crystal & space group & system & functional & bulk modulus B [GPa] & experiment \\
\hline
InAl$_{2}$AsSb$_{2}$ & P3m1 & - & LDA & 56 & - \\
Lu2ZnS4 & Fd-3m & - & PBE & 70 & - \\
face-centered cubic palladium & - & - & PBE & 170 & bulk modulus 180 GPa (fcc) \\
Li$_{3}$PS$_{2}$Se$_{2}$ & P$\bar{4}$2$_{1}$m & Cmm2 order with 29% unlike pairs & PBE & 23 & - \\